Computed values

Crystal	Symmetry	Method	V/N [A^3/atom]
Al<sub>2</sub>PSb	P3m1, No. 156	PBEsol	24
GaCaSiN	P4/nmm, No. 129	r²SCAN	17